DFT results

## MgTiPd2Cu2Al2 (P-4m2)
r²SCAN results
bare plasma frequency ω_pl: 4.42 eV
r.m.s. Fermi speed: 5.33 ×10⁵ m/s
product of electrical resistivity ρ and carrier mean free path λ: 14.4 ×10⁻¹⁶ Ω m²
lowest Drude plasma frequency: 4.02 eV
max. plasma freq.: 4.61 eV
ρλ product along the best axis: 13.7 ×10⁻¹⁶ Ω m²